1. PbRuS4 (space group Cmmm): r2SCAN density of states within about 0.2 eV of the Fermi level 0.888 states/eV per atom
2. AsTe (space group P6_3/mmc, #194), initially NiAs-type: PBEsol density of states within about 0.2 eV of the Fermi level 0.564 states/eV per atom, mean Fermi velocity 8.863 10⁵ m/s
3. HfZrTiN3 (space group P3m1), +3% biaxial strain in the (0001) plane: LDA density of states within about 0.2 eV of the Fermi level 0.351 states/eV per atom
4. AuSn2 (space group Fm-3m): rev-vdW-DF2 density of states within about 0.2 eV of the Fermi level 0.582 states/eV per atom, mean Fermi velocity 9.138 10⁵ m/s